r2SCAN molecular dynamics run on α-cristobalite SiO2(101) with 4.9 F per nm², then modified (added HF: 4.9 per nm²), recoil ejection of HF from the surface, kick along the outward normal to the group HF as a whole, which has no covalent bonds to the surface and whose F lies 1.21 Å below the highest atom, 1.63 nm² cell at 0 K, one trajectory after a recoil of 1.106 eV (remark: may be off, as the trajectory didn't conserve energy well) finished: surface-normal KE of HF at 16.3 fs = 1.03 eV, surface-normal KE of HF at 32.8 fs = 0.95 eV, surface-normal KE of HF at 49.3 fs = 0.79 eV, surface-normal KE of HF at 68.8 fs = 0.57 eV, surface-normal KE of HF at 92.8 fs = 0.39 eV, surface-normal KE of HF at 119.8 fs = 0.27 eV